Calculated properties

Ru (P63/mmc), under a constant hydrostatic pressure of 8 GPa, in tension along [2-1-10], other stresses relaxed, stress and strain counted from the hydrostatic state; DFT (r2SCAN); spacing of the Ru-Ru neighbours stretched most by the load at 0% strain in tension 2.683 angstrom; spacing of the Ru-Ru neighbours stretched most by the load at 1% strain in tension 2.710 angstrom; spacing of the Ru-Ru neighbours stretched most by the load at 2.5% strain in tension 2.750 angstrom; spacing of the Ru-Ru neighbours stretched most by the load at 5% strain in tension 2.817 angstrom; spacing of the Ru-Ru neighbours stretched most by the load at 7.5% strain in tension 2.884 angstrom; spacing of the Ru-Ru neighbours stretched most by the load at 10% strain in tension 2.951 angstrom
the gas-phase protolysis SiCl(CH3)3 + CH3OH → SiCl(CH3)2(OCH3) + CH4; PW6B95-D3(BJ)//ωB97X-D3(BJ); enthalpy of reaction at 298 K -113.1 kJ/mol
gaseous OiPr, name: isopropoxyl radical; PBE0-D3(BJ)//ωB97X-D3(BJ) (remark: not checked against measurements); vertical IE 9.88 eV; AIE (cation rearranges) 5.65 eV; vertical electron affinity (VEA) 1.38 eV; vertical detachment energy (VDE) of the anion 1.74 eV
non-crystalline In–Ga–Zn oxide with [In]:[Ga]:[Zn] = 4:2:3, O atom (bonded to 3 In and 1 Zn at 2.09 to 2.35 Å), pristine, quenched model 6; DFT (r2SCAN) (remark: such values missed their lab check; a learned potential made the glass); ¹⁷O quadrupolar coupling constant C_Q -2.23 MHz; asymmetry η_Q of the quadrupole coupling tensor 0.84
α-Al2O3 (R-3c), aluminum-site silicon, charge -1, C3 symmetry, atom: the defect's Si, with 3 O as neighbours; RPBE at r2SCAN's lattice; Einstein wavenumber ν̃_E in the stiffest direction with the remaining atoms held fixed 540 1/cm
coincidence interface of Ir(111) with Ti(0001), near-coincidence match 16:13, rotated through 13.9°, Ti layer strained in plane by 2.7% and 2.7%; DFT (r2SCAN) (remark: not checked against measurements; an idealized interface; the interface's composition is only metastable); work of separation on the Ir side of the interface, with the Ir interfacial layer left behind 3.47 J m⁻²
CH3CN adsorbed on the (010) surface of NiSi with mixed Ni/Si termination (lattice parameters b < a < c); detailed balance with unit sticking on optB88-vdW//rev-vdW-DF2 (remark: the same calculation in rev-vdW-DF2 missed its lab check on binding energies); log10 of the thermal desorption rate constant k_des in s⁻¹ at 200 °C -0.9; log10 of the thermal desorption rate constant k_des in s⁻¹ at 300 °C 2.2; log10 of the thermal desorption rate constant k_des in s⁻¹ at 400 °C 4.3
gaseous ZrClBr2⁻, triplet, anion of: dibromochlorozirconium; ωB97X-D3(BJ) (remark: a ground state's spin is unsure); harm. freq. (mode 1/6, ascending) 32 1/cm; harm. freq. (mode 2/6, ascending) 52 1/cm; harm. freq. (mode 3/6, ascending) 52 1/cm; harm. freq. (mode 4/6, ascending) 208 1/cm; harm. freq. (mode 5/6, ascending) 228 1/cm; harm. freq. (mode 6/6, ascending) 342 1/cm
surface reaction CH3CH(CH3)NC(CH3)NC(CH2)CH2(ads) + O(ads) → CH3CH(CH2)NC(CH3)NC(CH2)CH2(ads) + OH(ads) on Cu(111); rev-vdW-DF2 (remark: this method missed its lab check); activation barrier from reactants adsorbed at infinite separation 1.18 eV
amorphous Si3N4 with 4.3 NH2 and 4.3 NH per nm², tris(cyclopentadienyl)lanthanum adsorbed, 1.16 nm² cell; HSE06-D3(BJ)//r2SCAN+rVV10 (remark: not checked against measurements; one patch of a glass that a learned potential made; the slab has a lower form); molecular adsorption energy, E(surface + molecule) − E(surface) − E(molecule) -1.73 eV
α-cristobalite SiO2(101) with 4.9 single silanols per nm², ordered monolayer of the silanetriol C11H26O4Si (O-H* + R-Si(OH)3 → O-Si(OH)2R* + H2O, R = 11-hydroxyundecyl), 4.9 molecules per nm², 2 per cell; r2SCAN+rVV10 on rev-vdW-DF2 geometries (remark: this kind of calculation missed its lab check; such changes were mostly too negative; the silanes aren't cross-linked); Φ_coated − Φ_uncoated (step in E_vac at zero band bending) 1.12 eV
bare W(110) slab, reaction Mo(MeCp)(CO)2(NO) → O* + C8H7MoNO2* (Mo(MeCp)(CO)2(NO) = dicarbonyl(methylcyclopentadienyl)(nitrosyl)molybdenum) at a full inhibitor layer of (dimethylamino)trimethylsilane (bound by SiMe3(NMe2) → SiC5H14N* + ½ H2; 2.0 per nm²), 1.48 nm² surface unit cell, gas-phase pressure of 10 Pa; transition-state theory on r2SCAN+rVV10 (remark: not checked against measurements; from a constrained structure, not a true saddle; the inhibitors move aside, over an unknown barrier; the top may be a constrained point on the way into the layer; with estimated vibrations); log₁₀ of the Arrhenius prefactor for the surface reaction starting from the adsorbed state, in s⁻¹, at 250 °C 9.3; log10(k/s⁻¹) from the adsorbed state at 250 °C 5.9